Simulation summary

Within revPBE, a 2D sheet of TiSnS₄ (-1.5% biaxial strain in its plane) is found to have a density of states within about 0.2 eV of the Fermi energy of 0.116 states/eV per atom.